Relaxed structures from a DFT study of Be on Si's site at the Si core of the basal 90° Shockley partial in SiC (P63mc)

They can include metastable forms and reference structures, such as a clean host or a free molecule. Learned potentials proposed many of the starting structures, and made any amorphous part.

The defect in the dipole's cell (BeC448Si447), relaxed in r2SCAN:
896
Lattice="19.5527 -20.1928 -1.5565 17.7566 20.1928 1.5522 0 0 12.3107" pbc="T T T"
Si 8.974 -2.386 -0.185
C 8.889 -5.502 -0.063
C 17.575 -17.966 -0.005
Si 19.364 -17.343 -0.003
C 19.451 -15.449 -0.006
Si 15.935 -14.796 -0.005
Si 21.239 -14.825 -0.008
C 15.968 -12.905 -0.007
C 21.281 -12.921 -0.011
Si 14.205 -12.275 -0.009
Si 19.509 -12.289 -0.01
Si 24.851 -12.311 -0.019
C 14.204 -10.401 -0.011
C 19.52 -10.396 -0.011
C 24.865 -10.399 -0.014
Si 12.429 -9.789 -0.013
Si 17.741 -9.766 -0.011
Si 23.084 -9.756 -0.012
Si 28.433 -9.763 -0.016
C 12.412 -7.915 -0.019
C 17.721 -7.873 -0.011
C 23.078 -7.844 -0.012
C 28.442 -7.834 -0.01
Si 8.883 -7.351 -0.035
Si 14.172 -7.282 -0.013
Si 19.491 -7.242 -0.011
Si 24.861 -7.198 -0.011
Si 30.236 -7.209 -0.014
C 14.131 -5.405 -0.01
C 19.439 -5.351 -0.011
C 24.835 -5.282 -0.009
C 30.264 -5.297 -0.014
Si 10.645 -4.886 -0.019
Si 5.407 -4.811 -0.02
Si 15.876 -4.749 -0.009
Si 21.205 -4.707 -0.014
Si 32.084 -4.691 -0.006
Si 26.627 -4.614 0.023
C 10.653 -3.055 -0.01
C 5.488 -2.925 -0.017
C 15.777 -2.857 -0.003
C 21.093 -2.811 -0.02
C 32.171 -2.796 -0.006
Si 13.991 -2.254 0.001
Si 3.787 -2.237 0.014
Si 19.271 -2.199 -0.012
Si 24.666 -2.123 -0.004
Si 30.396 -2.08 -0.016
C 13.788 -0.366 0.025
C 19.066 -0.313 -0.011
C 36.002 -0.304 0.002
C 30.686 -0.231 -0.018
C 26.584 -2.666 0.07
C 4.051 -0.345 0.076
Si 5.929 0.243 0.125
Si 11.992 0.228 0.07
Si 27.231 0.564 0.364
Si 9.405 0.204 1.202
C 8.071 -3.026 1.363
Si 25.116 0.536 1.386
C 8.967 2.095 1.414
C 20.227 -17.98 1.54
Si 22.035 -17.363 1.541
C 22.116 -15.466 1.533
C 16.804 -15.432 1.533
Si 23.916 -14.852 1.524
Si 18.581 -14.809 1.532
C 13.324 -12.88 1.531
C 18.621 -12.912 1.53
C 23.951 -12.94 1.522
Si 16.855 -12.282 1.529
Si 22.176 -12.296 1.527
C 11.549 -10.408 1.527
C 16.859 -10.397 1.528
C 22.19 -10.394 1.527
C 27.539 -10.41 1.522
Si 9.773 -9.805 1.523
Si 15.084 -9.776 1.528
Si 20.408 -9.762 1.528
Si 25.76 -9.755 1.524
C 9.764 -7.94 1.511
C 15.064 -7.892 1.525
C 20.393 -7.861 1.528
C 25.763 -7.832 1.527
Si 11.53 -7.324 1.526
Si 16.825 -7.257 1.528
Si 22.169 -7.226 1.527
Si 27.55 -7.187 1.532
C 6.255 -5.454 1.517
C 11.51 -5.463 1.529
C 16.775 -5.371 1.529
C 22.123 -5.329 1.526
C 27.559 -5.265 1.542
Si 8.028 -4.875 1.458
Si 13.243 -4.787 1.528
Si 18.529 -4.726 1.528
Si 23.897 -4.676 1.526
Si 29.39 -4.653 1.534
C 2.886 -2.87 1.545
C 13.169 -2.896 1.54
C 18.417 -2.833 1.528
C 23.789 -2.779 1.52
C 29.461 -2.759 1.54
Si 6.37 -2.357 1.528
Si 11.397 -2.311 1.525
Si 16.614 -2.217 1.537
Si 21.95 -2.177 1.521
Si 33.119 -2.174 1.536
C 21.718 -0.292 1.51
C 33.375 -0.284 1.528
Si 19.908 0.328 1.527
Si 35.161 0.334 1.54
Si 29.963 0.388 1.527
C 14.386 2.177 1.547
C 19.733 2.22 1.534
C 24.92 2.384 1.542
Si 5.178 2.796 1.547
Si 10.753 2.757 1.515
Si 16.157 2.821 1.541
Si 21.476 2.865 1.531
C 5.246 4.697 1.537
C 10.688 4.659 1.53
C 16.07 4.711 1.539
C 21.4 4.749 1.538
Si 7.054 5.307 1.509
Si 12.47 5.315 1.538
Si 17.839 5.355 1.538
Si 23.149 5.406 1.545
Si 28.429 5.461 1.549
C 7.076 7.229 1.527
C 12.444 7.225 1.54
C 17.799 7.25 1.541
C 23.119 7.284 1.544
C 28.425 7.326 1.545
Si 10.654 7.853 1.538
Si 16.013 7.87 1.542
Si 21.342 7.889 1.541
Si 26.652 7.919 1.547
C 10.658 9.77 1.542
C 16.007 9.764 1.544
C 21.329 9.766 1.541
C 26.643 9.779 1.537
Si 14.229 10.402 1.544
Si 19.557 10.397 1.543
Si 24.867 10.386 1.539
C 14.25 12.308 1.548
C 19.571 12.288 1.546
C 24.865 12.253 1.535
Si 16.039 12.93 1.549
Si 21.346 12.9 1.543
C 21.388 14.782 1.545
Si 27.678 -2.087 1.601
C 11.157 -0.421 1.591
C 1.339 -0.316 1.558
C 16.398 -0.331 1.553
Si 3.146 0.302 1.573
Si 14.575 0.284 1.58
C 3.349 2.194 1.555
C 30.084 2.289 1.57
Si 31.856 2.892 1.553
Si 26.666 3.004 1.599
C 31.919 4.781 1.551
C 26.664 4.855 1.572
C 16.094 14.823 1.553
Si 17.889 15.451 1.553
C 18.001 17.346 1.56
Si 16.251 17.995 1.559
C 28.178 -0.234 1.733
C 6.742 -0.522 1.761
C 8.276 -0.526 2.473
Si 8.807 -2.356 2.906
Si 8.882 -7.338 3.045
C 8.878 -5.478 3.02
Si 10.618 -4.83 3.049
Si 24.693 -2.12 3.033
C 24.422 -0.236 2.978
C 30.821 -0.247 3.048
Si 22.566 0.361 3.034
Si 7.939 2.718 2.973
C 7.953 4.641 3.027
C 17.57 -17.964 3.076
Si 19.361 -17.342 3.077
C 19.448 -15.448 3.072
Si 15.947 -14.782 3.072
Si 21.237 -14.823 3.07
C 15.975 -12.897 3.07
C 21.28 -12.921 3.066
Si 14.207 -12.276 3.071
Si 19.508 -12.289 3.069
Si 24.853 -12.313 3.059
C 14.206 -10.403 3.068
C 19.519 -10.396 3.068
C 24.866 -10.4 3.063
Si 12.432 -9.794 3.065
Si 17.741 -9.767 3.068
Si 23.084 -9.757 3.065
Si 28.433 -9.761 3.064
C 12.418 -7.925 3.06
C 17.721 -7.874 3.067
C 23.077 -7.845 3.066
C 28.442 -7.831 3.072
Si 14.174 -7.283 3.063
Si 19.49 -7.242 3.067
Si 24.86 -7.2 3.065
Si 30.235 -7.206 3.077
C 14.135 -5.406 3.063
C 19.438 -5.351 3.067
C 24.834 -5.288 3.064
C 30.263 -5.291 3.087
Si 5.407 -4.816 3.067
Si 15.876 -4.746 3.068
Si 21.203 -4.708 3.064
Si 32.088 -4.697 3.079
Si 26.626 -4.621 3.069
C 5.493 -2.939 3.075
C 10.575 -2.936 3.055
C 15.774 -2.853 3.074
C 21.088 -2.814 3.06
C 32.183 -2.804 3.088
C 26.577 -2.688 3.067
Si 3.781 -2.247 3.085
Si 13.982 -2.248 3.083
Si 19.27 -2.2 3.066
Si 30.415 -2.107 3.078
C 13.704 -0.366 3.137
C 3.967 -0.349 3.116
C 19.059 -0.315 3.062
C 36.002 -0.302 3.092
Si 5.762 0.24 3.15
Si 0.5 0.321 3.104
Si 17.255 0.311 3.079
Si 32.565 0.357 3.071
C 6.065 2.131 3.07
C 11.664 2.119 3.086
C 17.075 2.204 3.077
C 22.359 2.247 3.072
C 32.709 2.254 3.088
C 27.528 2.383 3.141
Si 13.455 2.782 3.087
Si 18.83 2.843 3.072
Si 24.074 2.931 3.09
Si 34.482 2.869 3.085
Si 29.282 3.002 3.093
C 13.378 4.68 3.079
C 18.744 4.73 3.076
C 24.032 4.802 3.094
C 29.298 4.855 3.086
Si 9.758 5.278 3.065
Si 15.158 5.334 3.08
Si 20.502 5.374 3.076
Si 31.07 5.438 3.086
Si 25.782 5.453 3.102
C 9.757 7.207 3.075
C 15.123 7.238 3.081
C 20.464 7.263 3.079
C 25.768 7.317 3.089
Si 7.977 7.862 3.07
Si 13.333 7.859 3.081
Si 18.683 7.879 3.079
Si 23.993 7.908 3.083
Si 29.31 7.921 3.083
C 13.332 9.765 3.084
C 18.672 9.765 3.082
C 23.982 9.773 3.079
Si 11.553 10.417 3.083
Si 16.898 10.399 3.083
Si 22.21 10.393 3.08
C 11.569 12.339 3.088
C 16.918 12.297 3.087
C 22.216 12.272 3.081
Si 13.367 12.95 3.087
Si 18.698 12.919 3.086
Si 23.989 12.871 3.074
C 13.412 14.847 3.092
C 18.751 14.808 3.09
Si 20.536 15.429 3.087
Si 15.221 15.466 3.093
C 15.33 17.363 3.098
Si 18.907 17.98 3.1
Si 11.823 0.219 3.186
Si 27.885 0.571 3.43
Si 8.338 0.213 4.295
C 8.056 -3.006 4.497
Si 29.97 0.543 4.487
C 8.795 2.081 4.504
C 20.221 -17.979 4.617
Si 22.03 -17.36 4.617
C 22.114 -15.465 4.608
C 16.8 -15.435 4.612
Si 23.915 -14.85 4.599
Si 18.579 -14.811 4.612
C 13.321 -12.888 4.609
C 18.62 -12.913 4.609
C 23.951 -12.939 4.598
Si 16.854 -12.282 4.61
Si 22.175 -12.296 4.604
C 11.549 -10.409 4.604
C 16.859 -10.397 4.608
C 22.19 -10.395 4.605
C 27.538 -10.411 4.599
Si 9.773 -9.806 4.598
Si 15.084 -9.775 4.607
Si 20.408 -9.762 4.606
Si 25.76 -9.755 4.602
C 9.766 -7.943 4.584
C 15.063 -7.89 4.604
C 20.394 -7.86 4.606
C 25.761 -7.831 4.605
Si 11.529 -7.321 4.589
Si 16.825 -7.256 4.606
Si 22.171 -7.224 4.605
Si 27.545 -7.181 4.611
C 6.256 -5.461 4.599
C 11.508 -5.457 4.582
C 16.774 -5.37 4.607
C 22.128 -5.325 4.603
C 27.535 -5.246 4.621
Si 8.02 -4.867 4.557
Si 13.249 -4.798 4.602
Si 18.529 -4.726 4.606
Si 23.906 -4.67 4.6
Si 29.34 -4.605 4.611
C 2.887 -2.864 4.626
C 13.184 -2.917 4.611
C 18.417 -2.833 4.607
C 23.814 -2.765 4.588
C 29.335 -2.631 4.611
Si 11.416 -2.364 4.625
Si 6.375 -2.298 4.611
Si 16.616 -2.217 4.613
Si 21.956 -2.173 4.593
Si 33.124 -2.174 4.62
C 16.413 -0.331 4.619
C 21.703 -0.292 4.567
C 33.358 -0.283 4.63
Si 14.6 0.286 4.637
Si 19.9 0.328 4.593
Si 35.153 0.337 4.632
Si 25.118 0.389 4.578
C 3.362 2.189 4.64
C 14.402 2.18 4.621
C 19.724 2.22 4.61
C 24.959 2.287 4.622
C 30.139 2.395 4.625
Si 10.683 2.684 4.598
Si 5.197 2.782 4.631
Si 16.165 2.824 4.617
Si 21.464 2.866 4.608
Si 31.891 2.937 4.624
C 10.655 4.618 4.61
C 5.253 4.687 4.618
C 16.074 4.713 4.617
C 21.395 4.751 4.615
C 26.661 4.84 4.644
C 31.938 4.81 4.624
Si 7.061 5.293 4.589
Si 12.452 5.295 4.615
Si 17.842 5.356 4.616
Si 23.14 5.42 4.62
Si 28.426 5.453 4.631
C 7.078 7.221 4.605
C 12.436 7.214 4.617
C 17.801 7.251 4.618
C 23.115 7.293 4.621
C 28.424 7.32 4.625
Si 10.652 7.853 4.615
Si 16.014 7.87 4.619
Si 21.339 7.892 4.619
Si 26.651 7.919 4.625
C 10.657 9.771 4.619
C 16.007 9.764 4.621
C 21.327 9.768 4.619
C 26.643 9.778 4.615
Si 14.23 10.404 4.622
Si 19.556 10.398 4.621
Si 24.868 10.388 4.616
C 14.251 12.31 4.626
C 19.57 12.287 4.624
C 24.866 12.257 4.612
Si 16.039 12.93 4.627
Si 21.345 12.9 4.622
C 16.094 14.824 4.631
C 21.387 14.78 4.624
Si 17.889 15.452 4.631
C 18.002 17.349 4.639
Si 16.251 17.995 4.639
Si 27.386 -2.069 4.661
C 6.592 -0.402 4.691
C 1.352 -0.316 4.654
Si 3.173 0.298 4.675
Si 26.668 2.983 4.659
C 11.026 -0.534 4.835
C 26.887 -0.235 4.772
C 9.483 -0.554 5.513
Si 8.974 -2.385 5.971
Si 21.237 -14.826 6.148
C 15.967 -12.906 6.147
C 21.28 -12.922 6.144
Si 14.203 -12.277 6.148
Si 19.508 -12.29 6.147
Si 24.851 -12.311 6.136
C 14.203 -10.403 6.145
C 19.519 -10.396 6.145
C 24.864 -10.399 6.141
Si 12.429 -9.79 6.142
Si 17.741 -9.767 6.146
Si 23.083 -9.757 6.143
Si 28.433 -9.763 6.139
C 12.412 -7.916 6.137
C 17.721 -7.873 6.145
C 23.076 -7.845 6.144
C 28.441 -7.833 6.145
Si 8.883 -7.352 6.12
Si 14.172 -7.282 6.143
Si 19.491 -7.241 6.145
Si 24.858 -7.201 6.144
Si 30.234 -7.207 6.14
C 8.889 -5.503 6.093
C 14.132 -5.405 6.145
C 19.439 -5.35 6.144
C 24.829 -5.287 6.147
C 30.258 -5.289 6.138
Si 10.645 -4.886 6.136
Si 5.407 -4.811 6.136
Si 15.876 -4.748 6.147
Si 21.205 -4.706 6.142
Si 32.079 -4.689 6.149
C 10.653 -3.055 6.146
C 5.488 -2.925 6.139
C 21.093 -2.809 6.137
C 32.156 -2.784 6.148
Si 19.272 -2.198 6.144
Si 30.37 -2.106 6.137
C 19.066 -0.312 6.146
C 24.238 -0.262 6.087
C 30.631 -0.215 6.096
Si 22.493 0.352 6.118
Si 32.482 0.371 6.141
C 11.691 2.121 6.141
C 22.347 2.247 6.143
Si 7.951 2.722 6.092
Si 24.063 2.941 6.14
C 7.956 4.644 6.126
Si 9.758 5.281 6.144
Si 7.977 7.862 6.147
C 17.563 -17.966 6.156
Si 19.357 -17.345 6.156
C 19.448 -15.451 6.151
Si 15.934 -14.797 6.151
Si 26.619 -4.625 6.18
C 15.777 -2.857 6.152
C 26.561 -2.688 6.233
Si 13.991 -2.254 6.156
Si 3.787 -2.237 6.17
Si 24.646 -2.119 6.156
C 13.789 -0.366 6.18
C 4.051 -0.345 6.232
C 35.99 -0.302 6.173
Si 11.993 0.228 6.225
Si 0.485 0.323 6.181
Si 17.248 0.311 6.162
C 6.096 2.14 6.187
C 17.073 2.203 6.159
C 32.692 2.256 6.165
C 27.514 2.364 6.208
Si 13.467 2.794 6.151
Si 18.829 2.841 6.153
Si 34.474 2.866 6.167
Si 29.273 2.955 6.173
C 13.383 4.687 6.154
C 18.743 4.728 6.155
C 24.027 4.808 6.151
C 29.291 4.825 6.169
Si 15.161 5.338 6.154
Si 20.502 5.374 6.156
Si 31.063 5.426 6.164
Si 25.781 5.451 6.173
C 9.758 7.209 6.152
C 15.124 7.239 6.157
C 20.464 7.262 6.158
C 25.769 7.315 6.165
Si 13.334 7.859 6.156
Si 18.683 7.879 6.158
Si 23.993 7.907 6.16
Si 29.31 7.921 6.161
C 13.334 9.764 6.159
C 18.672 9.765 6.16
C 23.983 9.773 6.156
Si 11.555 10.413 6.159
Si 16.898 10.4 6.161
Si 22.21 10.392 6.158
C 11.574 12.33 6.165
C 16.917 12.298 6.165
C 22.216 12.271 6.159
Si 13.368 12.948 6.167
Si 18.698 12.92 6.164
Si 23.99 12.868 6.153
C 13.416 14.847 6.173
C 18.751 14.81 6.169
Si 20.536 15.431 6.167
Si 15.223 15.466 6.171
C 15.331 17.363 6.178
Si 18.908 17.981 6.182
Si 5.929 0.243 6.281
Si 27.162 0.552 6.468
Si 9.406 0.204 7.357
C 8.071 -3.026 7.518
Si 25.076 0.548 7.534
Si 8.029 -4.875 7.613
C 8.967 2.095 7.569
C 20.223 -17.981 7.696
Si 22.032 -17.364 7.697
C 22.115 -15.467 7.688
C 16.796 -15.436 7.69
Si 23.915 -14.852 7.679
Si 18.575 -14.812 7.689
C 13.321 -12.889 7.687
C 18.619 -12.914 7.685
C 23.951 -12.94 7.678
Si 16.852 -12.285 7.686
Si 22.176 -12.297 7.682
C 11.549 -10.41 7.682
C 16.858 -10.399 7.684
C 22.19 -10.395 7.682
C 27.539 -10.41 7.678
Si 9.773 -9.806 7.679
Si 15.083 -9.777 7.684
Si 20.408 -9.763 7.684
Si 25.76 -9.757 7.68
C 9.765 -7.941 7.667
C 15.063 -7.893 7.681
C 20.392 -7.862 7.683
C 25.762 -7.834 7.682
Si 11.53 -7.324 7.681
Si 16.825 -7.257 7.683
Si 22.168 -7.226 7.683
Si 27.549 -7.191 7.688
C 6.256 -5.455 7.672
C 11.51 -5.463 7.684
C 16.775 -5.371 7.685
C 22.122 -5.33 7.682
C 27.556 -5.27 7.698
Si 13.243 -4.787 7.683
Si 18.529 -4.726 7.683
Si 23.896 -4.677 7.684
Si 29.384 -4.657 7.693
C 2.885 -2.87 7.701
C 13.169 -2.896 7.695
C 18.417 -2.832 7.684
C 23.785 -2.779 7.685
C 29.446 -2.76 7.697
Si 6.371 -2.357 7.683
Si 11.397 -2.311 7.68
Si 16.614 -2.217 7.693
Si 21.946 -2.175 7.682
Si 33.096 -2.171 7.7
Si 27.658 -2.117 7.74
C 11.157 -0.421 7.747
C 1.338 -0.317 7.716
C 16.398 -0.331 7.71
C 21.707 -0.291 7.68
C 33.304 -0.277 7.698
Si 3.146 0.302 7.729
Si 14.575 0.284 7.736
Si 19.902 0.329 7.691
Si 35.128 0.337 7.706
Si 29.928 0.403 7.7
C 3.348 2.194 7.712
C 14.386 2.177 7.703
C 19.731 2.22 7.692
C 30.077 2.29 7.707
C 24.911 2.396 7.692
Si 5.177 2.796 7.703
Si 10.753 2.756 7.67
Si 16.157 2.821 7.698
Si 21.472 2.867 7.688
Si 31.852 2.894 7.707
Si 26.658 3.012 7.721
C 5.245 4.697 7.693
C 10.688 4.659 7.686
C 16.07 4.711 7.695
C 21.399 4.75 7.695
C 31.915 4.779 7.703
C 26.663 4.855 7.722
Si 7.054 5.307 7.665
Si 12.47 5.315 7.693
Si 17.839 5.355 7.694
Si 23.147 5.408 7.7
Si 28.43 5.456 7.707
C 7.076 7.229 7.682
C 12.444 7.225 7.695
C 17.799 7.25 7.696
C 23.119 7.285 7.7
C 28.426 7.322 7.7
Si 10.654 7.853 7.693
Si 16.013 7.87 7.697
Si 21.342 7.889 7.697
Si 26.652 7.918 7.702
C 10.657 9.771 7.697
C 16.007 9.764 7.7
C 21.328 9.766 7.697
C 26.644 9.778 7.693
Si 14.229 10.402 7.7
Si 19.557 10.397 7.699
Si 24.867 10.385 7.694
C 14.25 12.309 7.705
C 19.571 12.288 7.702
C 24.866 12.252 7.691
Si 16.039 12.931 7.705
Si 21.346 12.9 7.699
C 16.092 14.825 7.71
C 21.388 14.782 7.701
Si 17.888 15.451 7.709
C 17.997 17.348 7.718
Si 16.246 17.996 7.719
C 28.144 -0.249 7.815
C 6.744 -0.522 7.917
C 8.277 -0.526 8.628
Si 8.808 -2.357 9.061
C 24.449 -0.233 9.149
Si 7.94 2.718 9.128
C 17.562 -17.966 9.23
Si 19.355 -17.344 9.232
C 19.446 -15.45 9.227
Si 15.937 -14.792 9.23
Si 21.235 -14.824 9.225
C 15.971 -12.903 9.226
C 21.279 -12.921 9.222
Si 14.205 -12.281 9.227
Si 19.507 -12.29 9.224
Si 24.853 -12.313 9.214
C 14.205 -10.406 9.223
C 19.519 -10.396 9.223
C 24.866 -10.4 9.219
Si 12.432 -9.795 9.22
Si 17.74 -9.768 9.223
Si 23.084 -9.758 9.221
Si 28.432 -9.762 9.219
C 12.418 -7.926 9.215
C 17.72 -7.874 9.222
C 23.077 -7.845 9.221
C 28.441 -7.833 9.228
Si 8.882 -7.338 9.201
Si 14.174 -7.284 9.218
Si 19.49 -7.243 9.222
Si 24.86 -7.202 9.221
Si 30.235 -7.208 9.232
C 8.878 -5.478 9.175
C 14.134 -5.406 9.218
C 19.437 -5.352 9.223
C 24.836 -5.289 9.22
C 30.26 -5.295 9.242
Si 5.408 -4.817 9.222
Si 10.618 -4.831 9.204
Si 15.876 -4.747 9.224
Si 21.202 -4.709 9.221
Si 32.079 -4.69 9.236
Si 26.628 -4.626 9.229
C 5.494 -2.939 9.23
C 10.575 -2.936 9.211
C 15.773 -2.853 9.229
C 21.086 -2.815 9.219
C 32.16 -2.791 9.246
C 26.587 -2.684 9.231
Si 3.782 -2.247 9.24
Si 13.982 -2.248 9.238
Si 19.268 -2.2 9.224
Si 24.699 -2.125 9.193
C 19.056 -0.315 9.223
C 35.988 -0.302 9.243
C 30.654 -0.229 9.25
Si 17.253 0.311 9.237
Si 22.569 0.364 9.198
C 6.066 2.131 9.225
C 11.664 2.119 9.241
C 17.075 2.204 9.234
C 22.364 2.248 9.229
C 32.682 2.256 9.249
Si 13.455 2.782 9.243
Si 18.829 2.844 9.229
Si 24.075 2.939 9.244
Si 34.463 2.865 9.246
C 7.953 4.641 9.182
C 13.378 4.68 9.234
C 18.744 4.73 9.232
C 29.291 4.83 9.241
Si 9.758 5.278 9.22
Si 15.158 5.335 9.235
Si 20.502 5.375 9.233
Si 31.063 5.426 9.245
C 9.757 7.207 9.23
C 15.122 7.238 9.236
C 20.464 7.263 9.235
C 25.77 7.314 9.245
Si 7.977 7.861 9.225
Si 13.333 7.86 9.236
Si 18.683 7.879 9.235
Si 23.994 7.907 9.239
Si 29.31 7.919 9.24
C 13.332 9.766 9.239
C 18.672 9.765 9.237
C 23.983 9.772 9.234
Si 11.553 10.418 9.237
Si 16.898 10.4 9.239
Si 22.211 10.392 9.236
C 11.568 12.341 9.241
C 16.918 12.298 9.242
C 22.216 12.272 9.236
Si 18.698 12.919 9.242
Si 23.99 12.87 9.229
Si 13.365 12.953 9.243
C 18.751 14.809 9.246
C 13.407 14.854 9.247
Si 20.536 15.429 9.243
Si 15.216 15.471 9.248
Si 30.381 -2.09 9.258
C 13.703 -0.366 9.293
C 3.969 -0.349 9.27
Si 5.763 0.24 9.305
Si 11.823 0.219 9.341
Si 0.492 0.321 9.257
Si 32.47 0.367 9.256
C 27.518 2.372 9.275
Si 29.307 2.964 9.269
C 24.033 4.806 9.251
Si 25.784 5.45 9.259
C 15.314 17.37 9.254
Si 18.906 17.98 9.257
Si 27.715 0.585 9.387
Si 8.338 0.213 10.45
C 9.766 -7.943 10.739
Si 11.529 -7.322 10.744
C 11.508 -5.457 10.737
Si 8.02 -4.867 10.712
C 8.057 -3.006 10.652
C 23.819 -2.766 10.744
Si 21.959 -2.176 10.75
C 21.713 -0.294 10.726
Si 25.169 0.414 10.732
C 8.795 2.081 10.659
Si 7.061 5.293 10.744
C 20.224 -17.979 10.768
Si 22.031 -17.36 10.77
C 22.115 -15.465 10.762
C 16.798 -15.437 10.768
Si 23.915 -14.85 10.754
Si 18.577 -14.812 10.767
C 13.321 -12.889 10.767
C 18.619 -12.914 10.764
C 23.951 -12.939 10.753
Si 16.853 -12.284 10.764
Si 22.176 -12.296 10.759
C 11.549 -10.409 10.759
C 16.858 -10.399 10.763
C 22.19 -10.394 10.76
C 27.538 -10.411 10.755
Si 9.774 -9.806 10.753
Si 15.083 -9.776 10.761
Si 20.408 -9.762 10.761
Si 25.76 -9.756 10.758
C 15.062 -7.891 10.759
C 20.394 -7.86 10.761
C 25.761 -7.832 10.761
Si 16.824 -7.257 10.761
Si 22.171 -7.224 10.76
Si 27.545 -7.182 10.767
C 6.256 -5.461 10.754
C 16.774 -5.371 10.762
C 22.129 -5.325 10.759
C 27.538 -5.249 10.778
Si 13.249 -4.798 10.757
Si 18.528 -4.727 10.762
Si 23.908 -4.671 10.756
Si 29.347 -4.613 10.773
C 2.888 -2.865 10.78
C 13.183 -2.917 10.766
C 18.415 -2.834 10.763
C 29.347 -2.661 10.781
Si 11.416 -2.364 10.781
Si 6.375 -2.298 10.766
Si 16.614 -2.218 10.768
Si 33.118 -2.173 10.776
Si 27.45 -2.082 10.815
C 6.592 -0.402 10.846
C 1.353 -0.317 10.803
C 16.411 -0.331 10.775
C 33.338 -0.282 10.777
Si 3.174 0.297 10.827
Si 14.599 0.286 10.793
Si 19.903 0.328 10.751
Si 35.138 0.335 10.781
Be 30.252 0.581 10.797
C 3.363 2.188 10.794
C 14.401 2.18 10.776
C 19.728 2.22 10.766
C 24.973 2.294 10.775
C 30.094 2.337 10.793
Si 10.683 2.684 10.754
Si 5.198 2.781 10.786
Si 16.165 2.824 10.773
Si 21.469 2.867 10.765
Si 31.841 2.911 10.791
Si 26.681 2.982 10.835
C 10.655 4.618 10.765
C 5.253 4.687 10.773
C 16.074 4.713 10.772
C 21.397 4.751 10.771
C 26.667 4.835 10.797
C 31.926 4.796 10.784
Si 12.452 5.295 10.77
Si 17.842 5.357 10.772
Si 23.142 5.42 10.778
Si 28.434 5.444 10.791
C 7.079 7.221 10.76
C 12.436 7.214 10.773
C 17.8 7.251 10.774
C 23.115 7.292 10.777
C 28.426 7.314 10.78
Si 10.652 7.853 10.77
Si 16.014 7.87 10.774
Si 21.34 7.892 10.775
Si 26.654 7.916 10.78
C 10.657 9.771 10.774
C 16.007 9.765 10.776
C 21.327 9.768 10.775
C 26.644 9.776 10.771
Si 14.229 10.404 10.777
Si 19.556 10.398 10.776
Si 24.869 10.387 10.772
C 14.25 12.31 10.78
C 19.57 12.287 10.779
C 24.867 12.256 10.768
Si 16.039 12.932 10.781
Si 21.345 12.899 10.777
C 16.092 14.826 10.784
C 21.387 14.78 10.779
Si 17.888 15.453 10.785
C 17.997 17.35 10.793
Si 16.244 17.996 10.794
C 27.09 -0.199 10.9
C 11.026 -0.534 10.991
C 9.483 -0.554 11.668
C 24.292 -0.26 12.228
Si 7.951 2.722 12.247
Si 0.49 0.322 12.329
Si 17.248 0.311 12.316
Si 22.523 0.352 12.265
Si 32.484 0.355 12.316
C 6.096 2.14 12.342
C 11.69 2.121 12.296
C 17.073 2.203 12.313
C 22.359 2.245 12.296
C 32.689 2.251 12.323
Si 13.467 2.794 12.306
Si 18.83 2.841 12.308
Si 24.075 2.938 12.305
Si 29.282 2.932 12.326
Si 34.467 2.864 12.322
C 7.956 4.644 12.282
C 13.383 4.687 12.309
C 18.744 4.728 12.31
C 24.032 4.804 12.308
C 29.291 4.819 12.333
Si 9.758 5.281 12.3
Si 15.161 5.338 12.31
Si 20.502 5.374 12.311
Si 25.786 5.446 12.333
Si 31.058 5.422 12.322
C 9.758 7.209 12.307
C 15.124 7.239 12.312
C 20.464 7.262 12.313
C 25.771 7.312 12.32
Si 7.977 7.861 12.302
Si 13.334 7.858 12.311
Si 18.683 7.879 12.313
Si 23.995 7.906 12.315
Si 29.311 7.92 12.317
C 13.334 9.763 12.314
C 18.672 9.765 12.315
C 23.984 9.772 12.311
Si 11.555 10.413 12.315
Si 16.898 10.4 12.316
Si 22.211 10.392 12.313
C 11.574 12.329 12.319
C 16.917 12.298 12.319
C 22.216 12.271 12.314
Si 13.368 12.949 12.32
Si 18.698 12.92 12.319
Si 23.99 12.867 12.308
C 13.415 14.846 12.324
C 18.751 14.81 12.322
Si 20.536 15.431 12.321
Si 15.22 15.468 12.326
C 15.328 17.365 12.331
Si 18.908 17.98 12.335
C 27.516 2.375 12.386
